First-principles data

Q: What does r²SCAN+rVV10 give for the (110) surface of Bi12AlO20 (I23)?
A: The work function is 5.29 eV.

Task: estimate the DFT-r2SCAN result for B12Hf (Fm-3m).
Answer: K_0 242 GPa

Q: What does DFT-r2SCAN give for AgCuHgSe4Si (I-4)?
A: The crystallographic density D_x is 6.17 g/cm^3, the ΔE vs. competing phases is 8 meV atom⁻¹ and the atomisation energy per atom is 3.08 eV per atom.

Q: What does PBE0 give for AlO4Pt (I41md)?
A: The maximum atomic magnetic moment μ_max is 0.31 μ_B, the spontaneous magnetization is 0.20 T and the FM stabilisation energy against the most favourable competing order is 26 meV per magnetic atom.